## low-density amorphous structure of InGaZnO4 at 5.53 grams per cubic centimetre, O atom (neighbours Zn at 1.95 Å (which has 4 O), In at 2.08 Å (5 O), In at 2.08 Å (5 O); 3.44 Å from the defect) at an O vacancy holding one H (charge 0; as H on metal; the missing O was bonded to 3 In and 1 Ga; nearest metals In at 1.9 Å, Zn at 2.1 Å, In at 2.3 Å, Ga at 3.0 Å and Ga at 3.5 Å)
HSE06 on r2SCAN geometries results
remark: not checked against measurements; a learned potential made the glass; this form is never the stable one in HSE06
¹⁷O Fermi contact term: -53.5 MHz
smallest-magnitude ¹⁷O A-tensor principal component: -42.8 MHz
¹⁷O hyperfine coupling A_yy (intermediate-magnitude principal value): -43.2 MHz
¹⁷O hyperfine tensor eigenvalue of greatest magnitude: -74.5 MHz